Computed values

Q: What does r²SCAN give for CoAlO3 (space group Pna21)?
A: The density is 5.38 g cm⁻³, the energy relative to competing phases is 90 meV per atom and the cohesive energy per atom is 5.60 eV/atom.

Task: estimate the r²SCAN+rVV10 result for Bi₄Y₅K₄Se₂ (space group P3̄m1, No. 164) (no spin).
Answer: density 4.63 g cm⁻³, cohesive energy per atom 3.86 eV/atom and total DOS at the Fermi energy 0.243 per eV per atom

Q: What does r²SCAN give for Zn₄Mg₂La (space group I4/mmm, No. 139)?
A: The density is 5.51 g cm⁻³, the energy relative to competing phases is 35 meV per atom, the cohesive energy per atom is 2.14 eV/atom and the total DOS at the Fermi energy is 0.37 per eV per atom.

Task: estimate the r²SCAN+rVV10 result for GdNaCs₂H₄F₂ (space group I4/mmm, No. 139).
Answer: density 4.27 g cm⁻³, energy relative to competing phases 72 meV per atom and cohesive energy per atom 3.26 eV/atom

Q: What does r²SCAN+U give for Cr₂GeSb₄O₁₃ (space group Cc, No. 9)?
A: The density is 6.05 g cm⁻³ and the total DOS at the Fermi energy is 0.141 per eV per atom.

Task: estimate the r²SCAN+U result for BiLaKSb₃O₁₁ (space group P23, No. 195).
Answer: density 6.84 g cm⁻³ and energy relative to competing phases 41 meV per atom

Q: What does r²SCAN give for AlTi₅GeSi₈ (space group P1̄, No. 2)?
A: The density is 4.34 g cm⁻³, the energy relative to competing phases is 72 meV per atom, the cohesive energy per atom is 5.03 eV/atom and the total DOS at the Fermi energy is 0.42 per eV per atom.

Q: What does r²SCAN+rVV10 give for In₂Na₃P₃ (space group Cmc2₁, No. 36)?
A: The density is 3.59 g cm⁻³, the energy relative to competing phases is 7 meV per atom and the cohesive energy per atom is 2.90 eV/atom.